Calculated properties

## Si2CN4 (Aea2, No. 41), -2% (001) biaxial strain
GFN1-xTB (tight binding) results
orientationally averaged effective hole mass (harmonic average): 2.926 m0
E_strained − E_unstrained: 11.42 meV/atom
half-trace of the in-plane stress tensor (compression negative): -6.339 GPa

## SnBr2 (Pnma, No. 62), -1.2% (001) biaxial strain
vdW-DF-C09 results
remark: doubtful
orientationally averaged effective hole mass (harmonic average): 0.579 m0

## TaScO4 (Cmmm, No. 65)
r2SCAN results
orientationally averaged effective hole mass (harmonic average): 2.067 m0

## TiZrSrBaO6 (Pmmm, No. 47), uniaxial strain ε = -0.8% along [010]
PBE results
remark: doubtful
orientationally averaged effective hole mass (harmonic average): 1.295 m0

## Al3Ga3As2Sb4 (Cm, No. 8), -2.4% equibiaxial strain in (100), other strain components zero
PBE results
orientationally averaged effective hole mass (harmonic average): 0.171 m0

## paraelectric SbSI (Pnma), +2.4% uniaxial strain along [010]
r2SCAN+rVV10 results
orientationally averaged effective hole mass (harmonic average): 0.535 m0
E_strained − E_unstrained: 2.809 meV/atom
uniaxial normal stress (compression negative): 1.249 GPa

## CdTe
MS2 results
orientationally averaged effective hole mass (harmonic average): 0.190 m0
experiment: hole mass = 0.63 m_e

## InB7N8 (Cmm2, No. 35), at 8 GPa
LDA results
remark: doubtful
orientationally averaged effective hole mass (harmonic average): 0.706 m0

## Al3InN4 (I4/mmm), +2.4% uniaxial strain along [001], other dimensions held
LDA results
remark: doubtful
orientationally averaged effective hole mass (harmonic average): 0.457 m0

## K2SbNbO6 (Pm, No. 6), +4.5% [100]/[010] shear strain
r2SCAN results
remark: doubtful
orientationally averaged effective hole mass (harmonic average): 1.272 m0

## YSc3InN5 (Cm)
PBE results
orientationally averaged effective hole mass (harmonic average): 0.524 m0

## VTa3O10 (Pm, No. 6), +0.8% (001) biaxial strain
r2SCAN results
orientationally averaged effective hole mass (harmonic average): 2.404 m0
E_strained − E_unstrained: 1.241 meV/atom
half-trace of the in-plane stress tensor (compression negative): 2.103 GPa

## ZnMgO2 (P3m1, No. 156)
PBEsol+U results
orientationally averaged effective hole mass (harmonic average): 0.818 m0

## Ge5Si (Imm2, No. 44), +1.5% equibiaxial strain in (001), other strain components zero
LDA results
orientationally averaged effective hole mass (harmonic average): 0.066 m0
E_strained − E_unstrained: 5.242 meV/atom
half-trace of the in-plane stress tensor (compression negative): 2.545 GPa

## Na3Ta2NbO9 (P-3m1)
PBE results
remark: doubtful
orientationally averaged effective hole mass (harmonic average): 1.665 m0

## GeSiO4 (C2, No. 5), cell parameters taken from SnSiO4
PBE results
orientationally averaged effective hole mass (harmonic average): 1.570 m0